Calculated properties

Compound  Symmetry  Case  Theory  Remark  Total magnetic moment per cell [Bohr magnetons]  Largest single-site spin moment (m_max) [Bohr magnetons]
RuGaF6  R-3  neutral Ga antisite on the Ru site, 32-atom simulation cell  vdW-DF-cx  -  3  0.820
TlTaF6  R-3  Cd on the Tl site, on 1 of 4 sublattice sites  GGA-PBEsol  -  1  0.310
Ag5InF8  I-4  neutral native F interstitial, 28-atom simulation cell  optB88-vdW  doubtful  0.000  0.001
alpha-P3N5  C2/c  Se on the N site (site 3 of 3), on 1 of 30 sublattice sites  TASK  -  0.999  0.189